tetragonal LiZnH₂ (space group P4/mmm) | WC | near-Fermi-level density of states (DOS, window half-width ≈ 0.2 eV): 0.154 states/eV per atom | avg. Fermi velocity vF: 9.228 10⁵ m/s
trigonal InGa₂As₂Bi (space group P3m1) | PET-OMAD-S (machine-learned potential) | bulk modulus B: 50 GPa
GaAlNAs (space group P3m1) | DFT-PBEsol | volume per atom: 16 Å³ per atom
orthorhombic Cu₃CSe (space group Pmmm), +1.5% uniaxial strain along [100] | DFT-PBE | near-Fermi-level density of states (DOS, window half-width ≈ 0.2 eV): 0.813 states/eV per atom | E(ε) − E(0): 0.813 meV per atom | σ (uniaxial, tension positive): 1.053 GPa